Task: estimate the r2SCAN result for La2MgPd4Ge3 in P-4m2.
Answer: unscreened free-carrier plasma energy ħω_p 3.68 eV, minimum Drude plasma frequency over polarization directions 2.55 eV, lowest volume plasmon energy Ep 12.79 eV, plasmonic figure of merit −ε′/ε″ at 633 nm 0.07, solar absorptance αs (opaque) 42 % and visible transmittance T_vis at a film thickness of 10 nm 34 %

Q: What does r2SCAN give for Hf₅Sc in No. 8?
A: The unscreened free-carrier plasma energy ħω_p is 3.43 eV, the minimum Drude plasma frequency over polarization directions is 3.16 eV, the lowest volume plasmon energy Ep is 8.94 eV, the solar absorptance αs (opaque) is 43 %, the visible transmittance T_vis at a film thickness of 10 nm is 18 % and the width of the photon-energy range with hyperbolic dispersion is 0.00 eV.

Q: What does r2SCAN give for PdPrSb in No. 194?
A: The unscreened free-carrier plasma energy ħω_p is 1.86 eV, the minimum Drude plasma frequency over polarization directions is 1.18 eV, the lowest volume plasmon energy Ep is 13.21 eV, the solar absorptance αs (opaque) is 52 %, the visible transmittance T_vis at a film thickness of 10 nm is 33 % and the width of the photon-energy range with hyperbolic dispersion is 0.10 eV.

Q: What does r2SCAN give for Ta₅V in No. 63?
A: The unscreened free-carrier plasma energy ħω_p is 2.84 eV, the minimum Drude plasma frequency over polarization directions is 2.07 eV, the lowest volume plasmon energy Ep is 21.77 eV, the solar absorptance αs (opaque) is 39 %, the visible transmittance T_vis at a film thickness of 10 nm is 12 % and the width of the photon-energy range with hyperbolic dispersion is 0.00 eV.

Task: estimate the r2SCAN result for BaSrIr2 in Amm2.
Answer: unscreened free-carrier plasma energy ħω_p 2.74 eV, minimum Drude plasma frequency over polarization directions 2.18 eV, lowest volume plasmon energy Ep 10.14 eV, solar absorptance αs (opaque) 59 %, visible transmittance T_vis at a film thickness of 10 nm 31 % and width of the photon-energy range with hyperbolic dispersion 0.00 eV

Q: What does r2SCAN give for Cu₅Pd₄ in No. 71?
A: The unscreened free-carrier plasma energy ħω_p is 6.11 eV, the minimum Drude plasma frequency over polarization directions is 5.81 eV, the plasmonic figure of merit −ε′/ε″ at 633 nm is 0.60, the solar absorptance αs (opaque) is 32 %, the visible transmittance T_vis at a film thickness of 10 nm is 29 % and the width of the photon-energy range with hyperbolic dispersion is 0.00 eV.

Q: What does r2SCAN give for Y2CoIrAl in Imm2?
A: The unscreened free-carrier plasma energy ħω_p is 3.38 eV, the minimum Drude plasma frequency over polarization directions is 2.69 eV, the lowest volume plasmon energy Ep is 13.96 eV, the solar absorptance αs (opaque) is 44 %, the visible transmittance T_vis at a film thickness of 10 nm is 26 % and the width of the photon-energy range with hyperbolic dispersion is 0.00 eV.

Q: What does r2SCAN give for CaCu₁₀Hf in No. 47?
A: The unscreened free-carrier plasma energy ħω_p is 5.13 eV, the minimum Drude plasma frequency over polarization directions is 3.86 eV, the lowest volume plasmon energy Ep is 8.19 eV, the plasmonic figure of merit −ε′/ε″ at 633 nm is 0.84, the solar absorptance αs (opaque) is 28 % and the visible transmittance T_vis at a film thickness of 10 nm is 36 %.

Task: estimate the r2SCAN result for Au₃Ga₂Rb in No. 62.
Answer: unscreened free-carrier plasma energy ħω_p 2.98 eV, minimum Drude plasma frequency over polarization directions 2.03 eV, lowest volume plasmon energy Ep 9.00 eV, plasmonic figure of merit −ε′/ε″ at 633 nm 0.16, solar absorptance αs (opaque) 40 % and visible transmittance T_vis at a film thickness of 10 nm 27 %

Task: estimate the r2SCAN result for Ca₃Cu₂Pd₃ in No. 63.
Answer: unscreened free-carrier plasma energy ħω_p 3.60 eV, minimum Drude plasma frequency over polarization directions 3.20 eV, lowest volume plasmon energy Ep 7.87 eV, plasmonic figure of merit −ε′/ε″ at 633 nm 0.35, solar absorptance αs (opaque) 42 % and visible transmittance T_vis at a film thickness of 10 nm 39 %

Q: What does r2SCAN give for Ho2RhGe2 in C2/m?
A: The unscreened free-carrier plasma energy ħω_p is 2.87 eV, the minimum Drude plasma frequency over polarization directions is 2.28 eV, the lowest volume plasmon energy Ep is 15.88 eV, the solar absorptance αs (opaque) is 51 %, the visible transmittance T_vis at a film thickness of 10 nm is 32 % and the width of the photon-energy range with hyperbolic dispersion is 0.00 eV.

Task: estimate the r2SCAN result for NiTi₂ in No. 227.
Answer: unscreened free-carrier plasma energy ħω_p 1.58 eV, lowest volume plasmon energy Ep 16.67 eV, solar absorptance αs (opaque) 44 %, visible transmittance T_vis at a film thickness of 10 nm 17 % and mean imaginary dielectric constant ε₂ due to interband transitions at wavelengths of 800 to 2500 nm 36